DFT results

Crystal  Symmetry  System  Theory  Remark  Result
Ti2Ga  Cmcm  -  mBEEF  doubtful: the average over energy may be far from the value at the Fermi level itself, and can even change the other way  density of states within about 0.2 eV of the Fermi energy 0.889 states/eV per atom
PdSn3  Pmmn, #59  under biaxial strain of +1% in the (001) plane  r2SCAN meta-GGA  doubtful: the k-mesh, or the interpolation on it, may be too coarse  density of states within about 0.2 eV of the Fermi energy 0.440 states/eV per atom
Ta3NbW2Co2  Pmm2, #25  -  r2SCAN meta-GGA  doubtful: a missing or small moment may come from starting with too little spin, or none  density of states within about 0.2 eV of the Fermi energy 0.848 states/eV per atom
Co2GaGe  Fm-3m, #225  uniaxial strain ∥ [111]: +1.5%  DFT (PBEsol)  -  density of states within about 0.2 eV of the Fermi energy 0.414 states/eV per atom; average Fermi velocity 4.556 10⁵ m/s; spin polarization ratio near the Fermi energy 26.68 %; max. atomic spin moment ms 0.616 μB; magnetocrystalline anisotropy energy (positive for an easy axis) -0.004 meV per atom; E_MCA/V (easy axis positive) -0.060 MJ/m³
Fe2PtMnNi4  P4/mmm, #123  -  DFT (PBEsol)  -  density of states within about 0.2 eV of the Fermi energy 1.013 states/eV per atom; spin polarization ratio near the Fermi energy -10.16 %; max. atomic spin moment ms 2.912 μB; orbital moment of the most magnetic element 0.005 μB; GH 96.06 GPa; Young's modulus (Voigt–Reuss–Hill average) 248.7 GPa
In2SnGeSe4  P2/m, #10  -  r2SCAN meta-GGA  -  density of states within about 0.2 eV of the Fermi energy 0.408 states/eV per atom
YCo2Ga2  I4/mmm  -  MS2  -  density of states within about 0.2 eV of the Fermi energy 0.513 states/eV per atom
HfMoN2  P-6m2, #187  under biaxial strain of -2.25% in the (10-10) plane  DFT-LDA  -  density of states within about 0.2 eV of the Fermi energy 0.377 states/eV per atom
FeRuPt4Ni4  P4mm, #99  -  rMS-RPBEl  -  density of states within about 0.2 eV of the Fermi energy 1.030 states/eV per atom; spin polarization ratio near the Fermi energy -40.83 %; max. atomic spin moment ms 3.017 μB
InAl3Sb4  Fmmm, #69  -  WC  -  density of states within about 0.2 eV of the Fermi energy 0.558 states/eV per atom
LaP2  Fm-3m, #225  -  DFT-LDA  -  density of states within about 0.2 eV of the Fermi energy 0.957 states/eV per atom; average Fermi velocity 5.653 10⁵ m/s
Fe5Al3  Cmmm, #65  +1.5% strain along the [001] axis, no transverse cell relaxation  BEEF-vdW  -  density of states within about 0.2 eV of the Fermi energy 1.171 states/eV per atom; spin polarization ratio near the Fermi energy -58.65 %; max. atomic spin moment ms 2.467 μB
LaNi4Co  Cmmm, #65  -  r2SCAN meta-GGA  -  density of states within about 0.2 eV of the Fermi energy 0.739 states/eV per atom; spin polarization ratio near the Fermi energy -56.66 %; max. atomic spin moment ms 1.837 μB
Ag8Cu  P-3m1, #164  -  HSE06 hybrid DFT  -  density of states within about 0.2 eV of the Fermi energy 0.228 states/eV per atom
YAuZn2Ge  I4mm, #107  -  HSE06 hybrid DFT  -  density of states within about 0.2 eV of the Fermi energy 0.215 states/eV per atom
Ta5W2  C2/m, #12  under biaxial strain of -1.5% in the (001) plane  DFT (PBEsol)  -  density of states within about 0.2 eV of the Fermi energy 0.894 states/eV per atom; strain energy per atom 8.881 meV per atom; mean in-plane stress σ∥ (positive = tensile) -5.758 GPa
TaW2Ag  Fm-3m  -  DFT (PBEsol)  -  density of states within about 0.2 eV of the Fermi energy 0.900 states/eV per atom
BSe  P6_3/mmc, #194  -  rev-vdW-DF2  -  density of states within about 0.2 eV of the Fermi energy 0.200 states/eV per atom; average Fermi velocity 10.59 10⁵ m/s; ΔE relative to R-3m 1146 meV per atom
Ni2CrSe4  P-42m, #111  -  r2SCAN+rVV10  -  density of states within about 0.2 eV of the Fermi energy 1.050 states/eV per atom
γ-Cu3Sn  Fm-3m  at 12 GPa  TM  -  density of states within about 0.2 eV of the Fermi energy 0.195 states/eV per atom; average Fermi velocity 12.87 10⁵ m/s
B2 TiPd  Pm-3m, #221  under 2.5 GPa  DFT (PBEsol)  -  density of states within about 0.2 eV of the Fermi energy 1.521 states/eV per atom; average Fermi velocity 3.634 10⁵ m/s
LaLuCu2Ni2  P-3m1  -  r2SCAN meta-GGA  -  density of states within about 0.2 eV of the Fermi energy 0.588 states/eV per atom
Ta2CrCo  P4/mmm  -  optB86b-vdW  -  density of states within about 0.2 eV of the Fermi energy 0.834 states/eV per atom; average Fermi velocity 3.004 10⁵ m/s
VSi  Fm-3m, #225  -  r2SCAN meta-GGA  -  density of states within about 0.2 eV of the Fermi energy 0.913 states/eV per atom; average Fermi velocity 3.975 10⁵ m/s; ΔE relative to P213 477.4 meV per atom